Computed values

CaOSZn (Pmm2, orthorhombic) was studied in DFT (PBEsol) (remark: doubtful), where its harmonic mean of the directional hole effective masses equals 0.582 m₀.
Within r2SCAN meta-GGA, CaHSbZn (R-3m, rhombohedral) is found to have a harmonic mean of the directional hole effective masses of 0.180 m₀.
Within SCAN+rVV10, MgCd3S2Te2 (Cm) (remark: doubtful) is found to have a harmonic mean of the directional hole effective masses of 0.304 m₀.
Within r2SCAN+D4, Cu2ZnCdGa2S6 (P1) is found to have a harmonic mean of the directional hole effective masses of 0.491 m₀ and an energy of mixing ΔE_mix (reference states: CuCdGaS3 and CuZnGaS3, both in space group Cm) of -1.848 meV per atom.
Within r2SCAN meta-GGA, AsCdCs2K2P (R3m, rhombohedral) is found to have a harmonic mean of the directional hole effective masses of 1.447 m₀, a GH of 6.00 GPa, an E_Hill of 15.88 GPa, an energy of mixing ΔE_mix (reference states: Cs2K2CdP2 and Cs2K2CdAs2, both in space group R-3m) of 0.722 meV per atom, a polycrystalline Poisson's ratio ν (Hill average) of 0.323 and an aggregate compressional wave velocity VP of 2.702 km/s.
Zn3AsPO8 (P1) was studied in PBEsol+U, where its harmonic mean of the directional hole effective masses equals 2.562 m₀, its GH equals 37.88 GPa, its E_Hill equals 98.85 GPa, its highest phonon frequency at q = 0 for the cell used in the calculation equals 1079 1/cm, its energy of mixing ΔE_mix (reference states: Zn3P2O8 and Zn3As2O8, both in space group P-1) equals -3.435 meV per atom and its polycrystalline Poisson's ratio ν (Hill average) equals 0.305.
Ba2S2Se2Si (P21/m, monoclinic) was studied in r2SCAN meta-GGA (remark: doubtful), where its harmonic mean of the directional hole effective masses equals 0.540 m₀.
Within rVV10, a nanosheet of PbSeTeZn (P3m1, trigonal) (1-layer-thick film) is found to have a harmonic mean of the directional hole effective masses of 0.171 m₀.
Within r2SCAN+D3(BJ), a sheet of AgNCO (P21/m) (2 layers) is found to have a harmonic mean of the directional hole effective masses of 1.285 m₀.
Within r2SCAN+D3(BJ)+SOC, a nanosheet of ClHgTe (P-1, triclinic) (2-layer-thick film) is found to have a harmonic mean of the directional hole effective masses of 0.312 m₀.
O3SSn2 (R-3m, rhombohedral) was studied in r2SCAN meta-GGA, where its harmonic mean of the directional hole effective masses equals 5.822 m₀, its GH equals 50.40 GPa, its E_Hill equals 126.2 GPa, its energy of mixing ΔE_mix (reference states: SnS2 and SnO2, both in space group Fd-3m) equals -6.902 meV per atom, its polycrystalline Poisson's ratio ν (Hill average) equals 0.252 and its aggregate compressional wave velocity VP equals 5.351 km/s.
AgAsLi2S4 (I-42m, tetragonal) was studied in DFT (PBEsol), where its harmonic mean of the directional hole effective masses equals 1.326 m₀, its GH equals 13.74 GPa, its E_Hill equals 37.12 GPa, its C11 equals 58.65 GPa and its C12 equals 41.95 GPa.
AlInS2 (Ima2, orthorhombic) was studied in DFT-LDA, where its harmonic mean of the directional hole effective masses equals 0.629 m₀.
Within HSE06 hybrid DFT, Sr3CoC3P2N (Pm) (remark: doubtful) is found to have a harmonic mean of the directional hole effective masses of 1.207 m₀.
Within MS0, Br4Fr3K (Cmmm, orthorhombic) (remark: doubtful) is found to have a harmonic mean of the directional hole effective masses of 1.473 m₀.
A nanosheet of F6InRh (C2/m, monoclinic) (3-layer-thick film) was studied in HSE06+D3 (remark: doubtful), where its harmonic mean of the directional hole effective masses equals 4.892 m₀.
Al2In2STe5 (Cm, monoclinic) was studied in rVV10, where its harmonic mean of the directional hole effective masses equals 0.530 m₀, its GH equals 11.10 GPa, its E_Hill equals 29.24 GPa, its highest phonon frequency at q = 0 for the cell used in the calculation equals 327.7 1/cm, its energy of mixing ΔE_mix (reference states: InAlS3 and InAlTe3, both in space group Cmc21) equals 34.12 meV per atom and its polycrystalline Poisson's ratio ν (Hill average) equals 0.317.
Within r2SCAN meta-GGA, As4Pd2Pt2Zr3 (Fmm2, orthorhombic) is found to have a harmonic mean of the directional hole effective masses of 0.347 m₀ and an energy of mixing ΔE_mix (reference states: Zr3Pt4As4 and Zr3Pd4As4, both in space group I-42m) of 0.340 meV per atom.
Within WC, CsH2KPd (I4mm, tetragonal) is found to have a harmonic mean of the directional hole effective masses of 1.713 m₀.
Within rVV10, Bi2S3Sb2Se3 (Pmc21, orthorhombic) is found to have a harmonic mean of the directional hole effective masses of 0.464 m₀.
Within DFT-LDA, hafnon (hafnium silicate) is found to have a harmonic mean of the directional hole effective masses of 2.275 m₀.
Within rVV10, Ca2PbBr6 (C2/m) (remark: doubtful) is found to have a harmonic mean of the directional hole effective masses of 1.396 m₀.
Within DFT (PBEsol), FH3N4Zn8 (C222, orthorhombic) is found to have a harmonic mean of the directional hole effective masses of 0.417 m₀.
Within r2SCAN meta-GGA, OSbYZn (P4/nmm, tetragonal) is found to have a harmonic mean of the directional hole effective masses of 0.311 m₀.
Ba5O5SSr (Cm, monoclinic) was studied in r2SCAN+D3(BJ)-ATM, where its harmonic mean of the directional hole effective masses equals 1.277 m₀ and its energy of mixing ΔE_mix (reference states: Ba5SrO6 and Ba5SrS6, both in space group C2/m) equals 63.93 meV per atom.
Within optB88-vdW, a sheet of Mg2SeI2 (R-3m) (1 layer) is found to have a harmonic mean of the directional hole effective masses of 0.432 m₀.
A nanosheet of GaHgITe (P3m1, trigonal) (2-layer-thick film) was studied in mBEEF, where its harmonic mean of the directional hole effective masses equals 3.461 m₀.
Within r2SCAN-L, AsIn6P5 (C2, monoclinic) is found to have a harmonic mean of the directional hole effective masses of 0.137 m₀.
Within LAK, S4SiSn3Te4 (P1, triclinic) is found to have a harmonic mean of the directional hole effective masses of 1.543 m₀ and a median optical transition energy of 4.923 eV.
Within DFT-LDA, AlAsSZn (R3m, rhombohedral) is found to have a harmonic mean of the directional hole effective masses of 0.256 m₀.
Within OFR2, C5Si2Sn (I-4, tetragonal) is found to have a harmonic mean of the directional hole effective masses of 0.431 m₀.
Within TASK, BiCa2Pb2SSb (I4mm, tetragonal) is found to have a harmonic mean of the directional hole effective masses of 0.403 m₀.